Simulation summary

AgCuBr2 (space group P-42m) by r2SCAN+rVV10 -> V/N 23.8 Å^3/atom
BaCoTeO6 (space group C2/c) by r2SCAN+U -> calculated band-gap energy 1.96 eV